| formula | symmetry | system | theory | adsorption energy of whole H2 by a learned potential, which relaxed the structures [eV] |
|---|---|---|---|---|
| Ni7GaAs2 | I4/mmm, No. 139 | (001) face | PET-MAD | -0.62 |